DFT results

At the HSE06 level, triclinic Gd₂Si₂O₇ (P1̄) shows a calculated smallest direct gap of 6.50 eV.
According to r2SCAN, orthorhombic BiAgCa₂S₄ (Fmm2) has a calculated smallest direct gap of 0.94 eV and a calculated energy gap including spin-orbit interaction of 0.26 eV.
According to HSE06, orthorhombic MoInZnO₄ (Imma) has a calculated smallest direct gap of 1.84 eV.
At the r2SCAN level, orthorhombic ZnRaOS (Cmcm) shows a calculated smallest direct gap of 2.63 eV and a calculated energy gap including spin-orbit interaction of 2.61 eV.